Calculated properties

HSE06 run on GaInO₄Zn in Cmcm finished: theoretical max. energy gap near E_F = 2.754 eV, theoretical energy of the lowest unoccupied state relative to the highest occupied state = 2.754 eV; vs experiment: GaInO4Zn (R-3m): band gap 3.5 eV (single crystal)
r2SCAN run on ferroelectric LiO₃Ta finished: unit cell dimension a = 5.137 Å, lattice constant c = 13.80 Å; vs experiment: a = 5.154, c = 13.784 Å (298 K, melt Ta/Li ratio 1.000)
r2SCAN+D3(BJ) run on HfZr2S3Te3 in P1, sheet, 3 layers finished: electron affinity (EA) = 5.08 eV
HISS run on Al₃Ge₂NiSr₃ in P31m, neutral aluminum self-interstitial, 27-atom supercell finished: DOS near E_F (about ±0.4 eV) = 0.171 states/eV per atom